Computed values

## Zr₃NbAl₂C₂ (P3m1, #156)
WC results
average DOS within approximately ±0.4 eV of the Fermi level: 0.403 states/eV per atom